trigonal HfN₂O₆F₂ (space group P-3m1, No. 164) | HSE06+D3 (remark: doubtful: two programs disagree under rVV10; without LO-TO splitting) | highest Γ-point phonon frequency 1178 cm⁻¹
monoclinic Hf₂GeS₄Se₂ (space group Cm, No. 8), -1.5% [010] uniaxial strain | HSE06+D3(BJ) | calculated energy gap 0.79 eV
orthorhombic HfTa₂AsP₂ (space group Amm2, No. 38) | r²SCAN+SOC | near-Fermi-level density of states (DOS, window half-width ≈ 0.2 eV) 0.588 states/eV per atom
GePb2Si2C4Sn (space group P1), +0.5% uniaxial strain along [001] | OFR2 | E(ε) − E(0) 0.211 meV per atom | uniaxial normal stress (compression negative) 1.029 GPa
hexagonal SnPdNi₂ (space group P6₃/mmc, No. 194) | DFT-HSE06 (remark: without LO-TO splitting) | highest Γ-point phonon frequency 251 cm⁻¹
cubic Cu₄WHf (space group F-43m, No. 216), lattice parameters set to HfWZn₄ values | DFT-r2SCAN (remark: doubtful) | maximum local spin moment 1.503 μB
orthorhombic magnesium orthosilicate (space group Cmc2₁, No. 36), under biaxial strain of -1.2% in the (001) plane | DFT-r2SCAN | min. optical phonon freq. at Γ (imag. as negative) 109.0 cm⁻¹ | orientationally averaged electronic relative permittivity ε_r,∞ 3.070 | mean long-wavelength refractive index 1.752; vs expt.: unstrained Mg2SiO4 (olivine): refractive index = 1.651 (at 589 nm, mean index)
monoclinic AgPdNi₃ (space group C2/c, No. 15) | PET-OMat-S (machine-learned potential) | V/N 13.1 A^3/atom